Calculated properties

| formula | space group | case | theory | work function [eV] |
|---|---|---|---|---|
| rhombohedral Sc$_4$Ru$_2$PdGa | No. 166 | (11-20) face, d$_{slab}$ = 11.4 Å | vdW-DF3-opt1 | 3.99 |
| tetragonal Pt$_4$Ag | No. 87 | (100) face, d$_{slab}$ = 9.4 Å | r²SCAN | 5.23 |
| orthorhombic ZrMoSi | No. 62 | (010) face, d$_{slab}$ = 5.2 Å | mBEEF | 3.94 |
| monoclinic ordered W$_{0.8}$Mo$_{0.2}$Si$_2$ | No. 12 | (100) face, d$_{slab}$ = 8.3 Å | r²SCAN+rVV10 | 4.57 |
| hexagonal SrPdSb | No. 194 | (11-20) face, d$_{slab}$ = 6.7 Å | BEEF-vdW | 3.95 |
| tetragonal Ti$_2$Nb$_2$CN$_3$ | No. 123 | (110) face, d$_{slab}$ = 10.8 Å | PBEsol | 3.20 |
| cubic AuInSb | No. 216 | (110) face, d$_{slab}$ = 4.7 Å | r²SCAN+SOC | 4.55 |
| rhombohedral Mg$_2$LaZn$_2$Sn$_2$ | No. 166 | (11-20) face, d$_{slab}$ = 7.0 Å | r²SCAN | 3.73 |
| monoclinic In$_6$GaSn$_2$ | No. 12 | (100) face, d$_{slab}$ = 18.6 Å | PBEsol | 4.11 |
| tetragonal SrAg$_2$SbAs | No. 129 | (100) face, d$_{slab}$ = 6.9 Å | MS1 | 4.16 |
| tetragonal Ti$_2$TaGe | No. 123 | (110) face, d$_{slab}$ = 11.7 Å | MGGAC | 4.68 |
| Pt2Ag | - | (11-20) film, about 12 Å thick ({110} on the underlying cubic axes) | HSE06 | 4.90 |
| rhombohedral ordered BaPd$_3$Ga$_{0.5}$Al$_{0.5}$ | No. 148 | (11-20) face, d$_{slab}$ = 13.3 Å | r²SCAN | 3.64 |
| In3Te | Pnma | (001) surface, 6.5 Å film | r²SCAN | 4.02 |
| cubic Ir$_2$Si | No. 225 | (111) face, d$_{slab}$ = 12.9 Å | HSE06 | 5.37 |
| CaPtGa | P-6m2 | (11-20) surface, 10.7 Å film | optB86b-vdW | 3.79 |